Computed values

LAK + Landauer transport predicts that the Σ51 (551)[1-10] symmetric tilt grain boundary in fcc Cu (remark: the same calculation in r2SCAN missed its lab check) has an area-normalized resistance of 0.125 fΩ m², an average electron reflection coefficient of 12.7 % and an areal Landauer conductance of 1.016 ×10¹⁵ S/m².